Computed values

W5Ag in Cmmm, orthorhombic, (010) facet, film 13.9 angstroms in thickness
functional: DFT (r2SCAN)
WF: 4.3 eV

PtCu3 in I4/mmm, (100) surface, 5.6 Å film
functional: WC
WF: 4.9 eV

MgZr5Zn4 in P4/mmm, (101) surface, 9.7 Å film
functional: DFT (PBEsol)
WF: 3.9 eV

Nb2Ni2GeSi in Pmc2_1, orthorhombic, (010) facet, film 21.3 angstroms in thickness
functional: DFT (r2SCAN)
WF: 4.1 eV

Ba2Bi in I4/mmm, tetragonal, (100) facet, film 10.4 angstroms in thickness
functional: DFT (PBEsol)
WF: 2.2 eV

Zr5Te4 in I4/m, tetragonal, (001) facet, film 5.7 angstroms in thickness
functional: DFT (PBEsol)
WF: 3.7 eV

Pt7Ag5 in P2/m, monoclinic, (100) facet, film 17.8 angstroms in thickness
functional: DFT (PBEsol)
WF: 5.3 eV

Mg4Pt2Ga3 in C2/m, (001) surface, 10.9 Å film
functional: DFT (PBEsol)
WF: 3.8 eV

Sc2HfPd3Ge3 in Amm2, orthorhombic, (010) facet, film 5.8 angstroms in thickness
functional: vdW-DF3-opt2
WF: 3.8 eV

ZrTi3Te8 in R-3m, sheet, 2 layers
functional: mTASK
WF: 4.6 eV

Sc3NiZn2 in Cmmm, orthorhombic, (100) facet, film 11.6 angstroms in thickness
functional: HISS
WF: 3.7 eV

Y4SiAs2Se in I-4m2, (100) surface, 8.6 Å film
functional: r²SCAN+D3(BJ)
WF: 3.7 eV

ordered NbW0.5Mo0.5 in P4/mmm, tetragonal, (110) facet, film 6.8 angstroms in thickness
functional: hybrid DFT (HSE06)
WF: 4.7 eV

Ba4PBiO in I4mm, (100) surface, 12.8 Å film
functional: r²SCAN+rVV10
WF: 2.6 eV

La2Rh2Pd in Immm, orthorhombic, (100) facet, film 6.9 angstroms in thickness
functional: hybrid DFT (HSE06)
WF: 3.0 eV

AuAg4Al in Cmmm, orthorhombic, (010) facet, film 18.8 angstroms in thickness
functional: DFT (r2SCAN)
remark: doubtful: the k-mesh, or the interpolation on it, may be too coarse
WF: 4.3 eV

Sc5Pd4Al in P4/mmm, tetragonal, (101) facet, film 9.7 angstroms in thickness
functional: r²SCAN+SOC
WF: 3.7 eV

BSi2P in I-42d, tetragonal, (110) facet, film 12.3 angstroms in thickness
functional: r²SCAN+D4
WF: 4.8 eV

YPd2Zn4 in P4_2/mnm, tetragonal, (100) facet, film 3.7 angstroms in thickness
functional: DFT (PBEsol)
WF: 3.9 eV

TiRh2, (010)-oriented slab, thickness of about 12 Å, with substitution of the outermost Ti by Mn
functional: DFT (PBEsol)
WF: 4.9 eV

Co2AsTe2 in P63/mmc, sheet, 1 layer
functional: r²SCAN+rVV10
WF: 4.8 eV

B2 CaHg, (110) facet, film 13.1 angstroms in thickness
functional: DFT (r2SCAN)
WF: 3.2 eV

CoAg2Al2 in R3m, rhombohedral, (11-20) facet, film 8.4 angstroms in thickness
functional: DFT (PBEsol)
WF: 4.3 eV

Mg4YPt5 in P4/mmm, (101) surface, 9.8 Å film
functional: hybrid DFT (HSE06)
WF: 3.8 eV

Y3ScIr4 in P4/mmm, (110) surface, 9.3 Å film
functional: DFT (r2SCAN)
WF: 3.8 eV

Mg2Ni4C in I41/amd, (001) surface, 5.6 Å film
functional: DFT (PBEsol)
WF: 4.2 eV

Zr3Fe2Cu in P4/mmm, tetragonal, (110) facet, film 4.4 angstroms in thickness
functional: DFT-LDA
WF: 4.0 eV

Fe7Ni2 in P-3m1, trigonal, (0001) facet, film 7.3 angstroms in thickness
functional: DFT (r2SCAN)
WF: 3.6 eV

CoPt, (10-10)-oriented slab, thickness of about 9 Å, with substitution of the outermost Pt by Al
functional: HSE03
WF: 5.0 eV

Sc2NiAg in P4/mmm, (110) surface, 9.0 Å film
functional: DFT (PBEsol)
WF: 3.4 eV

Ca2PdIn in P4/mmm, (110) surface, 7.4 Å film
functional: hybrid DFT (HSE06)
WF: 3.2 eV

Sc2Zn2Sn, (100) film, about 10 Å thick (on the ordered crystal's own axes), with Y for the outermost Sc
functional: v2-sregTM
WF: 3.3 eV